First-principles data

GGA-PBEsol run on trigonal Al2C4Mo5Ti (P3m1) finished: computed bandgap = 0.00 eV
r²SCAN50 run on trigonal Ga2In2S3Se (P3m1) finished: computed bandgap = 4.30 eV
r²SCAN+SOC run on monoclinic C2CrN4Nb4V (Cm), -3% biaxial strain parallel to (100) finished: computed bandgap = 0.00 eV
GGA-PBEsol run on trigonal OPo2Rb6 (P-3m1) finished: computed bandgap = 1.13 eV
HSE12 run on trigonal CaCu2Ge2Sc (P-3m1) finished: computed bandgap = 0.00 eV
HSE06 hybrid DFT run on TiMoGe2Si2 (Amm2), -2% uniaxial strain along [001] finished: computed bandgap = 0.00 eV
r²SCAN+D3(BJ) run on rhombohedral GaO2V (R-3m) finished: computed bandgap = 0.00 eV
HSE06 hybrid DFT run on Cu3TaS3Se (R3m), on the lattice of Cu3VS3Se finished: computed bandgap = 2.72 eV
HSE06 hybrid DFT run on rhombohedral Cd2Hg3Se5 (R3m), fixed Hg3Zn2Se5 cell finished: computed bandgap = 0.46 eV
GGA-PBEsol run on Ag2Al (Fm-3m) finished: computed bandgap = 0.00 eV
HSE06 hybrid DFT run on RbKAuAs (Ama2) finished: computed bandgap = 1.59 eV
HSE06 hybrid DFT run on rhombohedral CoNb2Ni3 (R-3m) finished: computed bandgap = 0.00 eV
DFT-LDA run on tetragonal Hg3Se4Zn (I-42m) finished: computed bandgap = 0.00 eV
GGA-PBEsol run on monoclinic Al4AsIn2N5 (Cm) finished: computed bandgap = 0.00 eV
PBE0 run on monoclinic Al2CaF2O8Si2Sr (C2), -0.75% biaxial strain parallel to (010) finished: computed bandgap = 7.97 eV
B3LYP run on tetragonal CuInMn2Te4 (I-42m) finished: computed bandgap = 2.05 eV
r²SCAN+SOC run on orthorhombic Hf2NTa (Cmmm), fixed Hf2ZrN cell finished: computed bandgap = 0.00 eV
AM05 run on cubic nickel digermanide (NiGe2) (Fm-3m) finished: computed bandgap = 0.00 eV
r²SCAN+SOC run on orthorhombic Pt2YZn3 (Cmmm) finished: computed bandgap = 0.00 eV
LAK run on HfCu6Ga (P4/mmm), on the lattice of HfRh6Ga finished: computed bandgap = 0.00 eV
DFT-LDA run on triclinic Au2BaS3SeSi (P1) finished: computed bandgap = 0.99 eV
GGA-PBEsol run on rhombohedral Mg4S3Se2Zn (R3m), +0.5% biaxial strain parallel to (0001) finished: computed bandgap = 2.11 eV
HSE06+D3(BJ) run on monoclinic Ga2S3Se2 (C2/m) finished: computed bandgap = 1.64 eV
HSE06 hybrid DFT run on triclinic BiLa3O12Sc4 (P1) finished: computed bandgap = 4.66 eV